r2SCAN gives hexagonal AcHSe in P63/mmc, No. 194 a ΔH_f of -1.76 eV per atom.
r2SCAN shifted to the HSE06 gap gives orthorhombic zirconium diphosphate in Pnnm, No. 58 a RI at 589 nm (along a) of 1.60, a refractive index along the b axis at 589 nm of 1.61 and a refractive index along the c axis at 589 nm of 1.62.
r2SCAN predicts that tetragonal Ti4AgZn5 in P4/mmm, No. 123 has a C11 of 197 GPa, a C12 of 55.9 GPa, a C13 of 88.8 GPa, a C33 of 163 GPa, a C44 of 92.6 GPa and a C66 of 38.8 GPa.
r2SCAN gives orthorhombic ordered Pd3Ga0.5Al0.5 in Cmmm, No. 65 an incompressibility of 171 GPa.
r2SCAN gives tetragonal Li2PbBeO4 in I-4, No. 82 an energy separation between the two highest valence bands of 0.00 eV.
r2SCAN+rVV10 shifted to the HSE06 gap gives orthorhombic Cs2GeTe4 in Pnma, No. 62 a zero-frequency electronic refractive index of 2.98, an electronic contribution to the dielectric constant of 8.89, a real part of the complex refractive index at 589 nm of 3.15, a Δn (long-wavelength limit) of 0.357, a birefringence value (Δn) at λ = 589 nm of 0.258 and an absorption threshold for vertical transitions at α = 1 μm⁻¹ of 1.05 eV.
r2SCAN predicts that orthorhombic EuCu2 in Imma, No. 74 has an ε_2 at 3 eV excluding the intraband (Drude) term of 9.1 and an ε_2 at 5 eV excluding the intraband (Drude) term of 4.6.
r2SCAN gives tetragonal Ca5In in P4/mmm, No. 123 a reflectivity (450 nm) of 46 %, a reflectivity (550 nm) of 69 %, a reflectivity (633 nm) of 75 % and a reflectivity (650 nm) of 76 %.
r2SCAN predicts that monoclinic Rb5NaF6 in C2/m, No. 12 has an energy above the ground-state hull of 42 meV atom⁻¹, a cohesive energy E_c of 3.68 eV per atom and a calculated density of 3.79 g/cm^3.
HSE06 gives monoclinic YSe3 in C2, No. 5 a theoretical E_gap of 1.49 eV.
r2SCAN+rVV10 gives orthorhombic Cs2NaGdP2 in Ibam, No. 72 an electron effective mass along c of 0.31 m_e, an electron effective mass m_e* along the a direction of 0.60 m_e and a m_e* along b of 1.1 m_e.
r2SCAN with spin–orbit coupling predicts that monoclinic La3B2N5 in P21/c, No. 14 has a r2SCAN-calculated gap including spin-orbit effects of 1.44 eV.
r2SCAN gives trigonal EuAl2Si2O8 in P-3, No. 147 an effective mass of electrons of 0.47 m_e.
r2SCAN+rVV10 gives tetragonal BeIn2Po4 in I-4, No. 82 an energy separation between the two highest valence bands of 0.00 eV.
r2SCAN predicts that ScMgIrSn in F-43m has a V/N of 17.7 Å3/atom.
r2SCAN predicts that triclinic BaCuIrO5 in P-1, No. 2 has a C45 of 5.4 GPa, a C46 of 2.5 GPa and a C56 of 8.1 GPa.